First-principles data

Al [Fm-3m, No. 225], atomic hydrogen adsorbed on the (111) surface, surface: vicinal (332) (unreconstructed), step: B (close-packed, triangular microfacet), terrace width: 13.1 Å, coverage: 1 H/8.5 Å of step, site: hcp at step, coordination: 1 Al_edge + 2 Al_terrace; PBEsol (remark: not checked against measurements; on a coarse k-mesh; may be a saddle); energy above its best site at the step: 0.30 eV